| crystal | space group | functional | remark | result |
|---|---|---|---|---|
| IrNi3Si4 | Pm, No. 6 | MACE-MPA-0 (machine-learned potential) | - | Voigt–Reuss–Hill shear modulus 74.25 GPa; E_VRH 194.3 GPa |
| Sc3In2N5 | R-3m, No. 166 | GGA-PBE | doubtful: it includes the strain energy of another functional's geometry | E_f -0.99 eV atom⁻¹ |